First-principles data

reduced-density amorphous InGaZnO₄ (ρ = 5.53 g cm⁻³), O atom (neighbours Ga at 1.85 Å (which has 4 O), Zn at 2.04 Å (3 O), Zn at 2.05 Å (5 O), In at 2.14 Å (5 O)), pristine, quenched model 3, 1 eV broadening, energies calibrated against the measured ZnO peak / r2SCAN with a full core hole (remark: not checked against measurements; a learned potential made the glass) / X-ray absorption cross-section σ at O K-edge peak 1 of 2: 1.33 Mb / σ_abs at O K-edge peak 2 of 2: 0.83 Mb